Simulation summary

When a surface O atom (bonded to 2 Hf, and to Co of the adsorbate; 0.1 Å above the adsorbate-free surface's top heavy atom) beside reacted dicobalt hexacarbonyl tert-butylacetylene (rearranged) on bare monoclinic-phase HfO₂ (1̄11) substrate (adsorbed at an areal density of 0.76/nm²) is calculated with r2SCAN+rVV10 (remark: other products may be lower), the shortest bond length O-Hf is 2.08 Å, the longest bond length O-Hf is 2.09 Å and the bond length O-Co (to the adsorbate) is 1.99 Å.